Simulation summary

- CoPdGeSi [Pmn2_1]: DFT (r2SCAN) density of states within about 0.2 eV of the Fermi energy 0.309 states/eV per atom
- AlNi [R-3m], same cell size and shape as AlCu: DFT-PBE density of states within about 0.2 eV of the Fermi energy 0.469 states/eV per atom, avg. Fermi velocity v_F 5.628 10⁵ m/s, maximum spin magnetic moment on a single atom 0.000 Bohr magnetons
- cuprite Cu2O: r2SCANh theoretical lowest direct bandgap 1.562 eV [experiment: band gap 2.2 eV (direct)]
- MgSn3O4 [P4mm]: PBE+D3(BJ) (remark: doubtful: the cell is unstable against strain in DFT) elastic tensor component C11 104.3 GPa, elastic tensor component C12 76.84 GPa, elastic tensor component C13 14.21 GPa, elastic tensor component C33 24.48 GPa, elastic tensor component C44 -5.70 GPa
- Mo2Ti2CN3 [P3m1]: DFT-PBEsol density of states within about 0.2 eV of the Fermi energy 0.640 states/eV per atom, spin polarization near the Fermi level -9.14 %, maximum spin magnetic moment on a single atom 0.295 Bohr magnetons
- GaNbC2 [P63mc]: DFT-PBE (remark: without LO-TO splitting) top zone-centre optical mode 798 cm^-1
- NbW2CN2 [P3m1], external pressure of 4 GPa: DFT (r2SCAN) mean atomic volume 12.4 Å³/atom
- TiRu3O8 [C2/m], -1% uniaxial strain along [001]: MACE-MPA-0 (machine-learned potential) total energy per atom referenced to zero strain 0.319 meV per atom, uniaxial stress (tension positive) -0.935 GPa
- Cu5NiSn2 [Amm2], external pressure of 5 GPa: DFT-PBEsol largest Cu–ligand distance in the first coordination shell 2.867 angstrom, relative volume change -3.299 %
- SrHgPBr [Pmm2]: PBE+D3(BJ) (remark: doubtful) mean electronic dielectric constant ε_∞ 7.819, n_avg (long-wavelength limit, mean over directions) 2.796
- Li2Cr3TeO8 [R-3m], ε_biax = +1.5% in the (10-10) plane: PET-OMat-S (machine-learned potential) total energy per atom referenced to zero strain 3.557 meV per atom, mean in-plane stress σ_∥ (positive = tensile) 3.341 GPa
- Sb2Te3 [R-3m]: SevenNet-0+D3(BJ) (machine-learned potential) elastic tensor component C44 14.14 GPa